First-principles data

ordered W₀.₅Mo₀.₅Se₂ (Pmma, orthorhombic), 2D form, 3L by LDA -> electron affinity 4.27 eV
wurtzite GaAs (P63mc), (11-20) surface, 10.0 Å film by PW91 -> electron affinity 4.06 eV; vs expt.: GaAs (cubic, F-43m): electron affinity 4.07 eV
ordered In₀.₅Ga₀.₅P (P3m1, trigonal), (11-20) slab, film 8.0 angstroms in thickness by HSE06@PBE -> electron affinity 3.46 eV
γ-cuprous iodide (F-43m, cubic), (110) slab, film 6.3 angstroms in thickness by optB88-vdW -> electron affinity 3.99 eV; vs expt.: CuI (F-43m): electron affinity 3 eV
HP3-silicon(IV) sulfide, (110) slab, film 5.7 angstroms in thickness by PBE+D3(BJ) -> electron affinity 4.49 eV
C (Ia-3), (001) surface, 4.5 Å film, hydrogen-capped by PBEsol -> electron affinity 1.10 eV
ZnSnS₂ (R3m, rhombohedral), 2D form, 2L by rev-vdW-DF2 (remark: doubtful) -> electron affinity 4.56 eV
SrPbF4 (R-3m), (11-20) surface, 8.3 Å film by PBE -> electron affinity 1.23 eV
WSTe (R3m, rhombohedral), 2D form, 2L by r2SCAN (remark: doubtful) -> electron affinity 5.70 eV
aluminium phosphide, (110)-cut slab, ~8 Å thick, outermost P replaced by As by HSE06 -> electron affinity 4.06 eV
Si₅C₃Ge₂ (C2, monoclinic), (100) slab, film 15.3 angstroms in thickness by LAK -> electron affinity 4.22 eV
ordered GaTe₀.₅Se₀.₅ (P-3m1, trigonal), 2D form, 3L by revPBE+D3(BJ) (remark: doubtful) -> electron affinity 3.81 eV
layered LiMoO2 (R-3m), (11-20) surface, 5.5 Å film by LDA -> electron affinity 3.23 eV
ordered In₀.₅Al₀.₅As₀.₅Sb₀.₅ (R3m, rhombohedral), (11-20) slab, film 6.4 angstroms in thickness by LDA -> electron affinity 5.02 eV
boron nitride, neutral vacant N site in a sheet, supercell size: 32 atoms by r2SCAN -> electron affinity 2.29 eV
SnHfO₃ (R-3, rhombohedral), 2D form, 2L by HSE06@PBE -> electron affinity 2.15 eV
ordered In₀.₅Ga₀.₅S (R3m, rhombohedral), 2D form, 4L by PBE0@PBE (remark: doubtful) -> electron affinity 4.65 eV
gallium monosulfide, In-for-Ga substitution in a sheet, 1 in every 18 substituted by LDA -> electron affinity 4.29 eV
BiSbSe₂Te, Si-for-Sb substitution in a sheet, 1 in every 7 substituted by r2SCAN (remark: doubtful) -> electron affinity 4.62 eV
Zn₂PI (R3m, rhombohedral), 2D form, 3L by LDA (remark: doubtful) -> electron affinity 3.84 eV
ordered Ga₀.₅Al₀.₅P₀.₅As₀.₅ (P3m1, trigonal), (11-20) slab, film 9.8 angstroms in thickness by HSE06@PBE -> electron affinity 3.63 eV
α-GeTe (R3m), (11-20) surface, 12.5 Å film by HSE06@PBE -> electron affinity 3.82 eV; vs expt.: GeTe (R3m): electron affinity 4.2 eV (2e+20 carriers per cm³, from Al-Al2O3-GeTe junction, tunnelling)
zirconium oxide, (100)-cut slab, ~8 Å thick, outermost O replaced by S by MS2 -> electron affinity 5.11 eV
GeSb₂S₂Te₂ (R3m, rhombohedral), 2D form, 2L by rSCAN (remark: doubtful) -> electron affinity 4.01 eV
Ge2SSe (Pm), sheet, 1 layer by LDA -> electron affinity 3.67 eV
BaSeS3 (P21/m), (001) surface, 13.6 Å film by HSE06@PBE -> electron affinity 3.53 eV
ordered MgS₀.₆Se₀.₄ (R3m, rhombohedral), (11-20) slab, film 4.1 angstroms in thickness by rSCAN -> electron affinity 3.13 eV
ordered Mg₀.₅Cd₀.₅S (R-3m, rhombohedral), (11-20) slab, film 7.6 angstroms in thickness by HSE06@PBE -> electron affinity 4.02 eV
wurtzite cadmium(II) selenide (P6₃mc, hexagonal), (10-10) slab, film 3.7 angstroms in thickness by PBEsol -> electron affinity 3.89 eV; vs expt.: CdSe (P63mc): electron affinity 4.95 eV (approximate value)
Ge₂PBr, neutral vacant Ge site (5-fold site) in a sheet, +2% in-plane biaxial strain, 32-atom supercell by PW91 (remark: doubtful) -> electron affinity 5.33 eV
NbMo₂ReS₈ (Pm, monoclinic), 2D form, 2L by HSE06@PBE (remark: doubtful) -> electron affinity 4.21 eV
alpha-cristobalite-like carbon dioxide (P4₁2₁2, tetragonal), (100) slab, film 4.0 angstroms in thickness by HSE06@PBE -> electron affinity 2.46 eV